| Crystal | Symmetry | System | Theory | Remark | Result |
|---|---|---|---|---|---|
| amorphous mixed oxide of indium, gallium and zinc in the atomic proportions 1:4:1 | - | O atom (bonded to 3 Ga; 2.63 Å from the defect) at an O vacancy holding one H (charge +1; as H on metal; the missing O was bonded to 3 Ga; nearest metals Ga at 1.8 Å, Ga at 2.0 Å, Ga at 2.1 Å, Ga at 2.8 Å and Ga at 3.4 Å) | HSE06 on r2SCAN geometries | such values missed their lab check; a learned potential made the glass | NQCC C_Q for ¹⁷O 6.84 MHz |
| adsorbed atomic I on Al/Ni-terminated, (110)-oriented NiAl predosed with Cl to a coverage of 7.5 × 10¹⁴ atoms/cm² | - | 0.94 nm² cell | RPBE//rev-vdW-DF2 | the same calculation in rev-vdW-DF2 missed its lab check on clean surfaces | adsorbate binding energy (negative = attractive) -1.89 eV; adsorption energy difference from the bare surface (positive if weaker) 0.25 eV |
| disilicon dinitride oxide | No. 36 | interstitial hydrogen atom, in its lowest form at each charge | DD-r2SCAN | not checked against measurements | Ω_rel for q = -1 with EF at the valence-band maximum 5.3 Å^3; relaxation volume for q = -1, EF at the CBM -4.9 Å^3; slope of defect formation energy vs. (001) biaxial tensile strain, charge state -1, Fermi level at VBM -112 meV/%; strain coefficient of the formation energy for uniaxial stress along [100], tension positive, charge state q = -1, EF = VBM -86 meV/% |
| gas-phase reaction Hf(OH)4 → Hf(OH)3 + OH | - | - | ωB97M(2)//PBE0-D3(BJ) | not checked against measurements | bond dissociation enthalpy at 298 K 537.1 kJ mol⁻¹ |